Simulation summary

With DFT (PBEsol), we obtain for Ge₃Ni₃PtSi (Pm, no. 6) a shortest center-to-vertex distance in the Si coordination polyhedron of 2.239 Å and a longest center-to-vertex distance in the Si coordination polyhedron of 2.432 Å.

Calculations on AsClFe (Pmn2₁, no. 31) (at 2.5 GPa) with DFT (PBEsol) yield a volume per atom of 15.3 Å3/atom.